DFT results

## Th2Se3 (Pnma), (301) surface
DFT (r2SCAN) results
specific surface energy: 0.8 J/m^2

## orthorhombic TaPtCu (Pnma), (013) slab
DFT (r2SCAN) results
specific surface energy: 2.4 J/m^2

## Cs2NiAs2 (Pmma), (010) surface, no spin
DFT (r2SCAN) results
remark: perhaps lowered by a distortion
specific surface energy: 0.2 J/m^2

## monoclinic As$_2$O$_3$F$_4$ (C2/c), (100) slab
DFT (r2SCAN) results
specific surface energy: 0.0 J/m^2